In2CuGa3O6 (indium copper gallium oxide) (C2/m), ε_biax = +3% in the (001) plane
functional: DFT-LDA
DOS within ~0.4 eV of EF: 0.214 states/eV per atom

B2 NiMn (Pm-3m)
functional: r2SCAN+rVV10
DOS within ~0.4 eV of EF: 0.496 states/eV per atom
spin polarisation near the Fermi level: -38.19 %
largest single-site spin moment (m_max): 3.837 μ_B

NbPt3S8 (P-3m1)
functional: r2SCAN+rVV10
DOS within ~0.4 eV of EF: 0.312 states/eV per atom

Y4Hf3ZrBi4 (C2/m)
functional: r2SCAN+SOC
DOS within ~0.4 eV of EF: 0.903 states/eV per atom

Ag3O2 (R-3m)
functional: SCAN+rVV10
DOS within ~0.4 eV of EF: 0.526 states/eV per atom

CuNi2Si (P4/mmm)
functional: HSE
DOS within ~0.4 eV of EF: 0.320 states/eV per atom

Hf4S5Te3 (P3m1), keeping the Ti4S5Te3 lattice
functional: rVV10
DOS within ~0.4 eV of EF: 0.301 states/eV per atom

La3FeO (Pm-3m)
functional: GGA-PBEsol
DOS within ~0.4 eV of EF: 1.319 states/eV per atom
spin polarisation near the Fermi level: -24.37 %
largest normal-mode wavenumber at the simulation cell's Brillouin-zone center: 384.7 cm^-1
largest single-site spin moment (m_max): 3.065 μ_B

TiNbCo10 (C2/m)
functional: SOGGA11
DOS within ~0.4 eV of EF: 1.260 states/eV per atom
spin polarisation near the Fermi level: -31.55 %
largest single-site spin moment (m_max): 1.266 μ_B

Sc-Zr-Fe-Co compound ScZrFeCo (P4mm)
functional: AM05
DOS within ~0.4 eV of EF: 0.589 states/eV per atom

L12 Pt3Cu (Pm-3m)
functional: r2SCAN+SOC
remark: doubtful
DOS within ~0.4 eV of EF: 0.825 states/eV per atom

Fe3CoB2 (Fmm2)
functional: GGA-PBEsol
DOS within ~0.4 eV of EF: 0.824 states/eV per atom
spin polarisation near the Fermi level: -11.55 %
VRH shear modulus G: 155.2 GPa
Young's modulus (Voigt–Reuss–Hill average): 391.6 GPa
largest normal-mode wavenumber at the simulation cell's Brillouin-zone center: 581.4 cm^-1
largest single-site spin moment (m_max): 1.830 μ_B

Ga2B2AsBi3 (C2)
functional: GGA-PBEsol
DOS within ~0.4 eV of EF: 0.064 states/eV per atom
VRH shear modulus G: 40.62 GPa
Young's modulus (Voigt–Reuss–Hill average): 100.8 GPa
largest normal-mode wavenumber at the simulation cell's Brillouin-zone center: 554.0 cm^-1
energy relative to the composition-weighted average of Ga4AsBi3 and B4AsBi3 in their I-42m forms: 56.65 meV/atom
Hill-averaged Poisson ratio: 0.240

In6Sb2Se3S (Amm2)
functional: GGA-PBEsol
DOS within ~0.4 eV of EF: 0.325 states/eV per atom
largest normal-mode wavenumber at the simulation cell's Brillouin-zone center: 204.4 cm^-1

La3GeS2 (Immm)
functional: r²SCAN
DOS within ~0.4 eV of EF: 0.343 states/eV per atom
largest normal-mode wavenumber at the simulation cell's Brillouin-zone center: 234.8 cm^-1

Cr-Ni-Pt compound Cr2Ni5Pt (I4/mmm)
functional: rev-vdW-DF2
DOS within ~0.4 eV of EF: 1.272 states/eV per atom
largest single-site spin moment (m_max): 2.299 μ_B

Ca-La-Ru-Sn compound CaLaRu2Sn2 (P4mm)
functional: r²SCAN
DOS within ~0.4 eV of EF: 0.535 states/eV per atom

MgY2InO (magnesium yttrium indium oxide) (P4/mmm)
functional: r2SCAN+rVV10
DOS within ~0.4 eV of EF: 0.482 states/eV per atom

LuOs2Si2 (lutetium osmium silicide) (I4/mmm)
functional: DFT-LDA
DOS within ~0.4 eV of EF: 0.571 states/eV per atom

Sc-Ti-Fe-Re compound ScTiFe2Re2 (Imm2)
functional: r2SCAN+rVV10
remark: doubtful
DOS within ~0.4 eV of EF: 0.665 states/eV per atom
spin polarisation near the Fermi level: 17.88 %
largest single-site spin moment (m_max): 2.499 μ_B

Co4Al4SiGe (C2/m)
functional: r²SCAN
DOS within ~0.4 eV of EF: 0.574 states/eV per atom
largest normal-mode wavenumber at the simulation cell's Brillouin-zone center: 400.0 cm^-1
energy relative to the composition-weighted average of Co2Al2Si and Co2Al2Ge in their P-3m1 forms: 1.482 meV/atom

CrHfAs2 (chromium hafnium arsenide) (P-3m1), ε_biax = +2% in the (0001) plane
functional: GGA-PBEsol
DOS within ~0.4 eV of EF: 0.497 states/eV per atom
largest normal-mode wavenumber at the simulation cell's Brillouin-zone center: 257.3 cm^-1
largest single-site spin moment (m_max): 2.555 μ_B
ΔE vs. the undeformed cell: 7.063 meV/atom
mean in-plane stress (negative in compression): 3.096 GPa

HfFe5S6 (hafnium iron sulfide) (P-31m)
functional: r²SCAN
remark: not the ground state
DOS within ~0.4 eV of EF: 0.385 states/eV per atom
spin polarisation near the Fermi level: -62.41 %
largest normal-mode wavenumber at the simulation cell's Brillouin-zone center: 348.7 cm^-1
largest single-site spin moment (m_max): 3.070 μ_B

Hf-Rh-Zn-Ga compound Hf3Rh6Zn2Ga (Immm), P = 15 GPa
functional: DFT-LDA
DOS within ~0.4 eV of EF: 0.425 states/eV per atom

Zr6CN5 (P-3m1)
functional: HSE
DOS within ~0.4 eV of EF: 0.256 states/eV per atom

Sn2Ge3 (tin germanide) (R3m)
functional: BEEF-vdW
DOS within ~0.4 eV of EF: 0.104 states/eV per atom

Fe-Ga-Zn compound Fe3GaZn2 (P6/mmm), keeping the Fe3GaSn2 lattice
functional: HSE12
DOS within ~0.4 eV of EF: 0.383 states/eV per atom
largest single-site spin moment (m_max): 3.083 μ_B

Cd5Sn3Se8 (cadmium tin selenide) (R-3m), ε_biax = -3% in the (0001) plane
functional: DFT-LDA
DOS within ~0.4 eV of EF: 0.147 states/eV per atom
ΔE vs. the undeformed cell: 13.44 meV/atom
mean in-plane stress (negative in compression): -3.150 GPa

Mn2Al3In (Fmmm)
functional: HSE
DOS within ~0.4 eV of EF: 0.385 states/eV per atom
spin polarisation near the Fermi level: -11.29 %
largest single-site spin moment (m_max): 3.777 μ_B

TiNbMnRu (Cmm2)
functional: DFT-LDA
DOS within ~0.4 eV of EF: 0.433 states/eV per atom

Sr3Ag2Sn2P4 (strontium silver tin phosphide) (P-3m1)
functional: AM05
DOS within ~0.4 eV of EF: 0.316 states/eV per atom

Fe-Mn compound FeMn4 (I4/m), P = 12 GPa
functional: GGA-PBEsol
DOS within ~0.4 eV of EF: 1.267 states/eV per atom
largest normal-mode wavenumber at the simulation cell's Brillouin-zone center: 299.3 cm^-1
largest single-site spin moment (m_max): 0.948 μ_B